{"formula": "Cu2S", "sg": "P43212", "case": "Cl on S's site", "xc": "r2SCAN with HSE06 band edges", "(+/0) CTL above the VBM [eV]": 1.56, "(+/0) CTL below the CBM [eV]": 0.17, "(0/−) CTL above the VBM [eV]": 1.71, "(0/−) CTL below the CBM [eV]": 0.02}